First-principles data

Compound	Method	Result
a Σ3(112) grain boundary in Cu, second form, with S in hole 1	PET-MAD (a learned potential)	ΔE$_{seg}$ per defect -0.924 eV; grain boundary excess energy 0.572 J m-2; volume expansion per unit boundary area 0.565 Å
Σ = 9 (114) CSL boundary in molybdenum with the atom at the expanded site replaced by sulfur	r2SCAN	ΔE$_{seg}$ per defect -1.64 eV; grain boundary excess energy 0.866 J m-2; volume expansion per unit boundary area 1.33 Å; area-specific resistance 0.9582 fΩ m²
carbon-decorated Σ5(310) grain boundary of molybdenum (solute in interstice 3, 2-fold supercell)	r²SCAN (VASP, on a learned potential's structure, coarse mesh)	ΔE$_{seg}$ per defect -2.52 eV
(11$\bar{2}$3) grain boundary in Ru with S at interstitial site 1 and a vacancy at the expanded site	PET-MAD (a learned potential)	ΔE$_{seg}$ per defect -2.04 eV; grain boundary excess energy 0.561 J m-2; volume expansion per unit boundary area 0.620 Å